Simulation summary

LaTaN3 [P21/c, no. 14]; MPB, on r2SCAN with the gap of HSE06 (remark: the shortest wavelength that was tried); shortest wavelength at which a waveguide's dispersion is anomalous: 961 nm
hexagonal Al4SiC4, gap: G0W0; MPB, on r2SCAN with the gap of G₀W₀@r2SCAN (remark: the shortest wavelength that was tried); shortest wavelength at which a waveguide's dispersion is anomalous: 624 nm
Sr3Hf2O7 [Cmcm]; MPB, on r2SCAN with the gap of HSE06; shortest wavelength at which a waveguide's dispersion is anomalous: 585 nm
Mg2CdZn2Te5 [I-4m2, no. 119]; MPB, on r2SCAN with the gap of HSE06; shortest wavelength at which a waveguide's dispersion is anomalous: 852 nm
Pb2TiO(AsO4)2 [C2/c, no. 15], gap: own; MPB, on r2SCAN; shortest wavelength at which a waveguide's dispersion is anomalous: 850 nm
Bi3SbO7 [P-1], gap: G0W0; MPB, on r2SCAN with the gap of G₀W₀@r2SCAN; shortest wavelength at which a waveguide's dispersion is anomalous: 621 nm
BaSrLuBiO6 [Pc], gap: own; MPB, on r2SCAN; shortest wavelength at which a waveguide's dispersion is anomalous: 919 nm
Sc2GeTe4 [C2/m, no. 12]; MPB, on r2SCAN with the gap of HSE06 (remark: the shortest wavelength that was tried); shortest wavelength at which a waveguide's dispersion is anomalous: 1632 nm
La7Nb3W4O30 [P-1, no. 2]; MPB, on r2SCAN with the gap of HSE06; shortest wavelength at which a waveguide's dispersion is anomalous: 586 nm
strontium hafnate [Pnma, no. 62], gap: G0W0; MPB, on r2SCAN with the gap of G₀W₀@r2SCAN; shortest wavelength at which a waveguide's dispersion is anomalous: 533 nm
ordered Mg0.75Zn0.25Te [I-42m, no. 121]; MPB, on r2SCAN with the gap of HSE06; shortest wavelength at which a waveguide's dispersion is anomalous: 799 nm
weberite-type La3TaO7 [Cmcm], gap: own; MPB, on r2SCAN; shortest wavelength at which a waveguide's dispersion is anomalous: 650 nm
K2SrTa2O7 [I4/mmm, no. 139]; MPB, on r2SCAN with the gap of HSE06; shortest wavelength at which a waveguide's dispersion is anomalous: 634 nm